Zn3Al2Se6 (No. 146), at 600 K by DFT (r2SCAN) → 3rd-order/2nd-order force ratio in percent for thermal displacements with classical statistics 27, percentage contribution of four-phonon processes to the scattering of heat-carrying phonons 16, percentage contribution of tunneling to thermal conductivity 5
aluminum orthoniobate (AlNbO4) (No. 13), at 600 K by DFT (r2SCAN) → 3rd-order/2nd-order force ratio in percent for thermal displacements with classical statistics 17, percentage contribution of four-phonon processes to the scattering of heat-carrying phonons 7, percentage contribution of tunneling to thermal conductivity 18
Ba3AlP3 (Cmce), at 600 K by r²SCAN+rVV10 → 3rd-order/2nd-order force ratio in percent for thermal displacements with classical statistics 29, percentage contribution of four-phonon processes to the scattering of heat-carrying phonons 12, percentage contribution of tunneling to thermal conductivity 26
Be4TeO7 (F-43m), at 600 K by DFT (r2SCAN) → 3rd-order/2nd-order force ratio in percent for thermal displacements with classical statistics 18, percentage contribution of four-phonon processes to the scattering of heat-carrying phonons 8, percentage contribution of tunneling to thermal conductivity 3
La3AlCrS7 (No. 4), at 600 K by DFT (r2SCAN) → 3rd-order/2nd-order force ratio in percent for thermal displacements with classical statistics 26, percentage contribution of four-phonon processes to the scattering of heat-carrying phonons 15, percentage contribution of tunneling to thermal conductivity 52
Ruddlesden-Popper SrLa2Al2O7 (I4/mmm), at 300 K by DFT (r2SCAN) → 3rd-order/2nd-order force ratio in percent for thermal displacements with classical statistics 11, percentage contribution of four-phonon processes to the scattering of heat-carrying phonons 13, percentage contribution of tunneling to thermal conductivity 8
indium(II) sulfide (InS) (No. 58), at 600 K by DFT (r2SCAN) → 3rd-order/2nd-order force ratio in percent for thermal displacements with classical statistics 27, percentage contribution of four-phonon processes to the scattering of heat-carrying phonons 11, percentage contribution of tunneling to thermal conductivity 4
TaVO4 (No. 12), at 300 K by r²SCAN+U → 3rd-order/2nd-order force ratio in percent for thermal displacements with classical statistics 15, percentage contribution of four-phonon processes to the scattering of heat-carrying phonons 4, percentage contribution of tunneling to thermal conductivity 2